DFT results

Within PBEsol, Zn3HgS4 [P3m1] is found to have a hole effective mass m<sub>h</sub>* harmonically averaged over directions of 0.407 mₑ.
BaHfO<sub>6</sub>SnZr [I-4] was studied in r²SCAN, where its formation energy per atom equals -3.16 eV atom⁻¹.
C<sub>5</sub>W<sub>6</sub> [C2/m] was studied in LDA (remark: doubtful: it includes the strain energy of another functional's geometry), where its formation energy per atom equals 0.05 eV atom⁻¹.
Se<sub>3</sub>W [P-42<sub>1</sub>m] was studied in rev-vdW-DF2 (remark: doubtful), where its atomic volume equals 35.8 Å^3/atom.
Within PBEsol, a two-dimensional (2D) nanosheet of tungsten rhenium sulfide WReS4 (under an in-plane biaxial strain of +1%) is found to have a mean nearest-neighbour (NN) spacing of 2.383 Å, a height difference Δz between the highest and lowest atoms of 3.257 Å, a shortest W nearest-neighbour distance of 2.396 Å and a maximum first-shell W–neighbour separation r<sub>max</sub> of 2.445 Å.
PbZrO3 [P4mm] (-1.5% biaxial strain in the (001) plane) was studied in LDA, where its strain energy equals 4.602 meV atom⁻¹ and its average in-plane normal stress (+ tensile, − compressive) equals -3.496 GPa.
Within PBEsol, AlNaTe<sub>2</sub> [I4/mcm] (-0.5% equibiaxial strain in (001)) is found to have a strain energy of 0.373 meV atom⁻¹ and an average in-plane normal stress (+ tensile, − compressive) of -0.282 GPa.
An atomically thin sheet of LiSbSeTe was studied in MACE-MPA-0 (machine-learned potential), where its formation energy per atom equals -0.52 eV atom⁻¹.
Within GFN1-xTB (tight binding), Ti3VC2N2 [R-3m] (+1.6% uniaxial strain along [0001]) is found to have an atomic volume of 9.0 Å^3/atom.
Within PBEsol, Ba<sub>2</sub>FeNbO<sub>6</sub> [P4/mmm] (-1.5% equibiaxial strain in (001)) (remark: not the ground state) is found to have a calculated electronic band gap of 0.00 eV.
Within PBEsol, Na<sub>5</sub>NiO<sub>2</sub>S [P4/mmm] is found to have a mean density of states in a window of roughly ±0.2 eV centred on E<sub>F</sub> of 0.611 states/eV per atom, a spin polarization near E<sub>F</sub> of -100 % and a max. atomic spin moment m<sub>s</sub> of 0.778 μB.
Within PBE, CuP2 [P21/c] (+1% biaxial strain in the (010) plane) is found to have a maximum first-shell Cu–neighbour separation r<sub>max</sub> of 2.498 Å.
PbTiCl6 [Pmma] was studied in rVV10, where its atomic volume equals 26.7 Å^3/atom.
Li<sub>2</sub>PbSn [P4/mmm] (uniaxially strained by -3% along [110]) was studied in PBE, where its longitudinal stress in uniaxial tension (+) or compression (−) equals -1.311 GPa.
Within PBE+D3(BJ), trigonal ReMo3S4Se4 [P3m1, no. 156] (under biaxial strain of -1% in the (0001) plane) is found to have an atomic volume of 18.0 Å^3/atom.
Ga<sub>2</sub>O<sub>8</sub>Sc<sub>2</sub>Si [C2/m] was studied in PBEsol, where its mean distance d<sub>avg</sub> of the 6 nearest atoms from the Sc site equals 2.097 Å.
AsLi<sub>2</sub>Na [Fm-3m] was studied in LDA (remark: without LO-TO splitting), where its highest-frequency Γ mode without LO–TO splitting equals 342 cm-1.
When unstrained GaP (cubic, F-43m) is measured, the electronic permittivity is 8.8. When unstrained GaP (sphalerite, F-43m) is measured, the refractive index is 3.37. GaP [R-3m] ((11-20) in-plane biaxial strain of +1%, no out-of-plane cell relaxation) was studied in PBEsol (remark: doubtful), where its one-third of the trace of the high-frequency dielectric tensor equals 12.85 and its zero-frequency electronic refractive index (directional average) equals 3.585.
Within LAK, GaInTe<sub>4</sub>Zn [C2] (+3% equibiaxial strain in (001)) is found to have a m<sub>e</sub>* of 0.15 mₑ.
Within rev-vdW-DF2, ordered MoSe<sub>0.25</sub>Te<sub>1.75</sub> [Pm] ((001) in-plane biaxial strain of +3%, no out-of-plane cell relaxation) is found to have an average in-plane normal stress (+ tensile, − compressive) of 4.316 GPa.
ordered Hf<sub>0.5</sub>Zr<sub>0.5</sub>O<sub>2</sub> [P-4m2] (-1.6% equibiaxial strain in (110)) was studied in GW (G₀W₀@PBE), where its calculated smallest valence-to-conduction band gap at the same k-point equals 5.880 eV.
Within LDA, FPW [P-6m2] is found to have a lowest Γ-point phonon frequency excluding acoustic modes (imaginary reported as negative) of -322.9 cm-1.
Bi<sub>2</sub>SnSr [I4/mmm] (uniaxially strained by +0.8% along [110]) was studied in PBEsol, where its atomic volume equals 30.3 Å^3/atom.
Within PET-OMAD-S+D3(BJ) (machine-learned potential), I<sub>4</sub>Zr [P2/c] (uniaxially strained by +1.2% along [100]) is found to have a strain energy of 0.392 meV atom⁻¹ and a longitudinal stress in uniaxial tension (+) or compression (−) of 0.297 GPa.